crystal, symmetry, system, theory, remark, result
Co/Si-terminated CoSi(100) with adsorbed CH3N(CH2)CH2CH2N(CH3)CH3, -, -, rev-vdW-DF2, this method missed its lab check, "formation energy taking CH4(g), NH3(g) and H2(g) as reference states 4.22 eV"
the gas-phase addition VOCl3 + SiH4 → V(SiH3)(OH)Cl3, -, -, ωB97M-V//ωB97X-D3(BJ), -, Eckart transmission coefficient for the highest-energy transition state at 100 °C 6.4; Eckart transmission coefficient for the highest-energy transition state at 200 °C 2.7; Eckart transmission coefficient for the highest-energy transition state at 300 °C 1.9; Eckart transmission coefficient for the highest-energy transition state at 400 °C 1.6
H_i in a-In-Ga-Zn-O (In:Ga:Zn = 2:1:2), -, "sample #7 (161 atoms), Fermi level at the CBM, relative to ½H2", HISS, "a learned potential made the glass; the activation energy is too high, to judge by measurements", "sum of the lowest formation energy and the long-range migration barrier, charge +1 0.44 eV"
the gas-phase ion-pair formation e⁻ + GeH2(OMe2) → GeH2⁻ + Me2O⁺ + e⁻, -, -, PBE0-D3(BJ)//ωB97X-D3(BJ), not checked against measurements, thermochemical threshold Eth(0 K) 9.12 eV
SiO2, P3_121, "alpha-quartz form, pure shear stress on (0001) along [-12-10], cell otherwise relaxed", r2SCAN meta-GGA, "the indices depend on the axes' setting, which may be turned 180° about c from the usual one; past the first instability in r2SCAN", τ_true at shear strain γ = 14% 7.28 GPa; τ_true at shear strain γ = 14.4% 7.48 GPa
a-Ga-Zn-O (cation ratio Ga:Zn = 1:5), -, "O atom (bonded to 1 Ga and 2 Zn; 2.93 Å from the defect) at interstitial H (charge -1; as a hydroxyl; nearest metals Zn at 2.5 Å, Zn at 2.5 Å, Zn at 2.6 Å, Zn at 2.6 Å and Zn at 3.1 Å)", LAK on r²SCAN geometries, "such values missed their lab check; a learned potential made the glass; metals trap two of the electrons, and in HSE06 such forms are almost never as stable as charge +1; includes a lasting rearrangement of the glass; the sign means little, as η is near 1", ¹⁷O quadrupole coupling constant (C_Q) -3.57 MHz
interstitial O in amorphous InGaZnO4 (cooled at 270 K/ps), -, "at a site where it rests at charge 0 as a peroxide ion, with O bonded to Zn at 1.94 Å, Zn at 1.98 Å, and O bonded to Zn at 1.93 Å, In at 2.15 Å", HSE06 hybrid DFT, "a learned potential made the glass; not checked against measurements, and a related check on crystals missed; a single hole may be bound too weakly; one site in one model", (-/0) level's depth below the conduction band minimum 0.66 eV; (2-/-) level's depth below the conduction band minimum 0.74 eV; (-/0) level relative to the valence band maximum 1.71 eV; (2-/-) level relative to the valence band maximum 1.63 eV
bare Rh(111), -, "Cl atom (bonded to H, and to Rh of the surface) of intact adsorbed HCl, coverage 1.01 per nm²", r²SCAN ΔSCF on r²SCAN+rVV10 geometries, "at best metastable, as a reacted form is lower", Cl 2p3/2 core-level binding energy relative to EF (calibrated against one experimental peak) 200.38 eV
ZnTe, -, Ni in an interstitial position, DD-RSH-CAM, a lower state may be missing; this method missed its lab check on levels, ZPL of the conduction-band-to-defect transition (initial charge state +2) 2.06 eV; relaxation energy for electron capture in charge state +2 0.14 eV; average phonon energy ⟨ħω⟩ for electron trapping at a defect of charge +2 26 meV; classical barrier for electron capture by multiphonon emission at a center of charge +2 6.36 eV; peak photon energy emitted if electron capture by the +2 charge state is radiative 1.91 eV; emission bandwidth at room temperature for electron capture by a center of charge +2 0.21 eV
amorphous Si3N4, -, "reaction Si-N + H2 → Si-H + H-N of one molecule with one Si-N bond, at one 1.66 Å bond picked for a low transition state and for a low product, with the attacked Si bonded to 4 N, and the leaving N to 2 Si at an angle of 113° to the bond", PBE0-D3(BJ) on r²SCAN+rVV10 geometries, "barely checked against measurements; a learned potential made the glass; probably about 0.2 eV too low, to judge by coupled cluster on molecules; the attacked bond doesn't fully break", reaction barrier measured from the free molecule and the empty glass 1.61 eV; energy barrier relative to the most stable pre-reaction complex at the bond 0.21 eV
Si, -, "Ag in an interstitial position, 1×10²⁰ cm⁻³ of defects in the +1 charge state, neglecting phonon-carrier scattering", r²SCAN + T-matrix and Boltzmann transport, this method missed its lab check on dopants that give free carriers, lattice thermal conductivity κL at room temperature with the defect modeled as a massless force-constant perturbation 117 W/m-K
CH3C(C)O* + O* → CH2C(C)O* + OH* step on the (321) surface of Mo, -, -, rev-vdW-DF2, not checked against measurements, ΔrE for separately adsorbed species 0.63 eV
pristine ruthenium (0001) substrate, -, "C atom (bonded to H, 2 C and Hf, and to Ru of the surface) of intact adsorbed HfCp2Cl2, surface coverage 0.99 nm⁻²", RPBE ΔSCF on r²SCAN+rVV10 geometries, "its lab check passed, but had no case like this; at best metastable, as a reacted form is lower", C 1s core-level binding energy relative to EF (calibrated against one experimental peak) 284.60 eV
amorphous HfO2 surface with OH at an areal density of 6.7 nm⁻², -, "surface Hf atom (bonded to 7 O, and to O of the adsorbate; 2.5 Å below the adsorbate-free surface's top heavy atom) beside intact adsorbed Si(OEt)4, surface coverage 0.84 nm⁻²", r²SCAN+rVV10, "one small patch, and a learned potential made the glass; a bond of the surface opens", shortest Hf–O bond length 2.02 Å; maximum Hf–O bond length 2.58 Å; bond length between surface Hf and adsorbate O 2.33 Å
single gas-phase pair of neutral V and Cs atoms, -, "head-on impact, CM-frame energies, lowest electronic state obtained", scalar-relativistic r²SCAN, not checked against measurements; r2SCAN's free V atom has a configuration that isn't the lowest in CCSD(T), minimum interatomic separation R_min in a collision at 1 eV 2.190 Å; minimum interatomic separation R_min in a collision at 3 eV 2.001 Å; minimum interatomic separation R_min in a collision at 10 eV 1.724 Å; minimum interatomic separation R_min in a collision at 30 eV 1.447 Å; minimum interatomic separation R_min in a collision at 100 eV 1.138 Å
non-crystalline In–Ga–Zn oxide with [In]:[Ga]:[Zn] = 3:1:2, -, "O atom (bonded to 1 In and 3 Zn at 1.89 to 2.15 Å), defect-free, melt-quenched sample 1", LAK on r²SCAN geometries, such values missed their lab check; a learned potential made the glass, ¹⁷O quadrupole coupling constant (C_Q) -0.37 MHz
Si-C bond breaking by OH⁻ in the water-solvated Si(OH)2F-CH3 cluster model of a low-permittivity organosilicate, -, "3 additional explicit water molecules, 1 M etchant, associative mechanism", DLPNO-CCSD(T)/CBS//B3LYP-D4 plus ωB97M-V/SMD solvation, this method missed its lab check, "G_rel of the reactant complex (RC) at 25 °C, with the infinitely separated reactants set to zero -13.8 kJ mol⁻¹; free energy of TS1 (Si–O formation with H transfer) relative to the isolated reactants at 25 °C 39.7 kJ mol⁻¹; ΔG of the adduct intermediate with respect to the separate reactants at 25 °C 2.3 kJ mol⁻¹; ΔG(25 °C) for separated reactants → TS2 (2 H transfers accompanying Si–C cleavage) 123.2 kJ mol⁻¹; relative free energy of the product complex (PC) at 25 °C, with the sum of the isolated reactants set to zero -109.7 kJ mol⁻¹"
aqueous cleavage of the Ti-N bond of Ti(NH2)3-NHTi(NH2)3 (a cluster model of a nitrogen-rich nitride of Ti) by HF2⁻, -, "3 additional explicit water molecules, 1 M etchant, pathway in which the metal first binds the incoming group", ωB97M-V/C-PCM//B3LYP-D4, "this method missed its lab check; the change with temperature is unreliable; the metal has fewer neighbors than in many solids, so may react far more easily than its film; the metal may hold too few waters; ωB97M-V's barriers on metals are below measured ones; forms with a further bridge, which can be much lower, were left out", per-bond log10 TST rate (rate in s⁻¹) for 1 M etchant at T = 80 °C 8.1
tBuCOOH adsorbed on bare Co(0001), -, "coverage 1.19 per nm², intact", rev-vdW-DF2, the same calculation in r2SCAN+rVV10 missed its lab check, E_ads (negative for stable adsorption) -0.86 eV
GaN, -, "Ga vacancy neighboring H in an interstitial position, charge +1, spin 3/2, about Cs symmetry, nucleus: Ga with 4 N at 1.93 to 1.95 Å, 1.94 Å from the atom with the most spin", HSE06 hybrid DFT, a state with opposed spins is lower; the ground state is unsure, ⁶⁹Ga nuclear quadrupole coupling eQV_zz/h 13.1 MHz; asymmetry parameter η 0.08; site spin magnetisation (Voronoi-cell integration) -0.005 electrons; spin-up minus spin-down s occupation in the atom's PAW sphere -0.006 electrons; p-projected spin magnetization within the atom's PAW sphere -0.011 electrons; d-orbital spin population in the atom's PAW sphere 0.009 electrons
the gas-phase reaction SiH3(OSiH3) → SiH2(OSiH3) + H, -, -, r²SCAN-D4//PBE0-D3(BJ), -, bond dissociation enthalpy at 298 K 369.6 kJ mol⁻¹
the gas-phase dissociation ICl⁺ → I⁺ + Cl, -, -, ωB97M-V//ωB97X-D3(BJ), not checked against measurements, ΔE_diss(0 K) 2.41 eV
intermediate of the gas-phase reaction MoCl5 + Si(NH2)3 → MoCl4 + SiCl(NH2)3, -, "triplet, with both the old and the new bonds, off the path; second reactant: a molecular model of a K centre, which is a threefold Si with an unpaired electron; surface modeled: silicon nitride", ωB97X-D3(BJ), -, entropy relative to the separated reactants at 298 K and 1 bar -169.0 J/(mol K); net Hirshfeld charge on the first reactant moiety -0.33 e; Nα − Nβ on the first reactant fragment 1.99
the gas-phase dissociative ionization e⁻ + CClBr2I → CClBrI⁺ + Br + 2 e⁻, -, -, B2GP-PLYP-D3(BJ)//ωB97X-D3(BJ), this method's mean absolute error is over its lab check's limit, thermochemical threshold Eth(0 K) 9.88 eV
gaseous SnOBr2, -, name: dibromooxotin, ωB97M-V//ωB97X-D3(BJ), -, proportion of O 2p character in the vertically ionised molecular orbital 90 %; proportion of Br 4p character in the vertically ionised molecular orbital 6 %; RMS radius of the orbital vacated by vertical ionization 1.3 Å
gas-phase reaction Ga(guan) → Ga + guan, -, "guan: N,N'-diisopropyl-2-dimethylamidoguanidinato", CCSD(T)//PBE0-D3(BJ), not checked against measurements; the program warned about an electronic state, bond dissociation enthalpy at 298 K 384.5 kJ mol⁻¹
Ca-doped tetragonal (P42/nmc) ZrO2 with Ca on 6.25% of cation sites and compensating vacancies on 3.12% of O sites, -, "epitaxially strained to the (111) plane of the polar phase at -2% biaxial strain, in its own lowest-energy orientation, single Zr30Ca2O62 SQS", DFT (PBEsol), "not checked against measurements; the tetragonal cell is distorted, and is tetragonal only on average", theoretical energy band gap (counting any defect levels) 3.87 eV
Al2O3, R-3c, "corundum structure, under hydrostatic tension", RPBE, not checked against measurements; in r2SCAN an instability sets in before the peak, theoretical strength in hydrostatic tension at the first true-stress peak 35.1 GPa; average engineering linear strain at the stress maximum 10.9 %
PtBi2, Pbca, "r2SCAN structure, axes a < b < c", HSE06 hybrid DFT, "without dispersion, so weakly bound layers or chains may lie too far apart", G/A (ballistic) across (001) 0.182 ×10¹⁵ S/m²; G/A (ballistic) across (100) 0.168 ×10¹⁵ S/m²; G/A (ballistic) across (010) 0.175 ×10¹⁵ S/m²; G/A (ballistic) across (110) 0.167 ×10¹⁵ S/m²; G/A (ballistic) across (101) 0.173 ×10¹⁵ S/m²; G/A (ballistic) across (011) 0.181 ×10¹⁵ S/m²
reaction Ir(EtCp)(CO)2(g) → Ir(s) + 19/20 cyclo[C(CHCH3)CHCHCHCH](g) + 2 CO(g) + 7/20 CH4(g), -, -, ωB97M-V with measured sublimation enthalpies, this method missed its lab check, 298 K reaction enthalpy 1.52 eV
polar dissociation of an isolated YH2 molecule to YH⁺ and H⁻ by electron impact, -, -, B2GP-PLYP-D3(BJ)//ωB97X-D3(BJ), not checked against measurements, thermochemical threshold Eth(0 K) 8.28 eV
gaseous NiCl2(NH3), -, -, PBE0-D3(BJ), -, "d_Ni-Cl (central atom-ligand bond) 2.124 Å; d_Ni-N (central atom-ligand bond) 2.024 Å; intrinsic atomic orbital charge on the central Ni 1.15 e; q_Bader(Ni), central atom 1.09 e"